{"formula": "wurtzite aluminium nitride", "sg": "No. 186", "case": "complex of Ga substituting for Al and Si substituting for Al, charge +1", "xc": "DFT (r2SCAN)", "remark": "such values missed their lab check", "initial-state N 1s binding-energy shift from the perfect crystal (one atom 3.4 Å from the defect's centre) [eV]": 0.43}
{"formula": "amorphous organosilicate dielectric (SiCOH) with a CH2 bridge fraction of 0.25 (model composition Si32C16O48H32)", "case": "reaction Si-C + HBr → Si-Br + H-C of one molecule with one Si-C bond, at one 1.87 Å bond picked for a low transition state, with the attacked Si bonded to 2 O and 2 C, and the leaving C to 2 H and 2 Si at angles of 108°, 108° and 120° to the bond, at the transition state", "xc": "r²SCAN+rVV10", "remark": "the glass is a bond-switching model", "Bader charge of the attacked Si [e]": 2.97, "Bader charge of the leaving C [e]": -0.78, "Bader charge of the molecule's Br [e]": -0.73, "Bader charge of the transferred H [e]": -0.05}
{"formula": "B(CH3)3 + SiH3N(CH3)2 → B(CH3)2(N(CH3)2) + SiH3CH3 (ligand exchange, gas phase)", "xc": "transition-state theory with Eckart tunneling on PW6B95-D3(BJ)//ωB97X-D3(BJ)", "remark": "not checked against measurements", "log10 of the rate constant in cm³ molecule⁻¹ s⁻¹ (100 °C, high-pressure limit)": -29.2, "log10 of the rate constant in cm³ molecule⁻¹ s⁻¹ (200 °C, high-pressure limit)": -26.6, "log10 of the rate constant in cm³ molecule⁻¹ s⁻¹ (300 °C, high-pressure limit)": -24.8, "log10 of the rate constant in cm³ molecule⁻¹ s⁻¹ (400 °C, high-pressure limit)": -23.5}
{"formula": "diamond-cubic Ge", "sg": "Fd-3m", "case": "As on Ge's site next to Si on Ge's site, at the measured lattice, charge +1, C3v symmetry", "xc": "hybrid DFT (HSE06)", "mean distance from Si to 3 Ge neighbours (for the defect's Si, 64-site cell, one k-point) [Å]": 2.412}
{"formula": "amorphous In-Zn mixed oxide with a molar In-to-Zn ratio of 5:1", "case": "O atom (bonded to 4 In at 2.07 to 2.46 Å), defect-free, quenched sample 7", "xc": "LAK on r²SCAN geometries", "remark": "such values missed their lab check; a learned potential made the glass", "quadrupole coupling C_Q of ¹⁷O [MHz]": 3.10}
{"formula": "anatase TiO2 co-doped with 1 In on Ti and 1 Cl on O sites per 16 formula units", "case": "lowest arrangement found, stress-free, space group Pm, the ideal anatase cell's axes a ≤ b", "xc": "PBEsol on r²SCAN+rVV10 geometries", "remark": "not checked against measurements", "mean Born effective charge of O along a [e]": -3.23, "mean Born effective charge of O along b [e]": -2.97, "mean Born effective charge of O along c [e]": -2.81, "mean Born effective charge of Cl along a [e]": -0.46, "mean Born effective charge of Cl along b [e]": -2.40, "mean Born effective charge of Cl along c [e]": -0.79}
{"formula": "amorphous Si3N4 with areal densities of 4.3 × 10¹⁴ NH2/cm² and 4.3 × 10¹⁴ NH/cm²", "case": "C atom (in a molecule with no bond to the surface; bonded to H, 2 C and Ru; one of 8 alike) of intact adsorbed Ru(EtCp)2, coverage 0.86 per nm²", "xc": "r²SCAN+rVV10", "remark": "one small patch, and a learned potential made the glass; the surface is metastable, as it has a lower form", "bond length C-H [Å]": 1.08, "bond length C-C [Å]": 1.43, "bond length C-Ru [Å]": 2.18, "height above the adsorbate-free surface's top heavy atom [Å]": 3.3}
{"formula": "α-quartz GeO2", "sg": "P3121", "case": "N on O's site next to Y on Ge's site, charge +1, spin 1/2, about C1 symmetry, nucleus: O with 1 Ge at 1.70 Å and 1 Y at 2.05 Å, 3.3 Å from the atom with the most spin", "xc": "PBEsol on HSE06 geometries", "remark": "a lower, rearranged state exists", "isotropic ¹⁷O hyperfine coupling a [MHz]": -0.72, "axial ¹⁷O hyperfine coupling b (A∥ = a + 2b) [MHz]": -2.34, "quadrupole coupling eQVzz/h of ¹⁷O [MHz]": -5.65, "net spin on the atom (in its Voronoi cell) [electrons]": 0.015}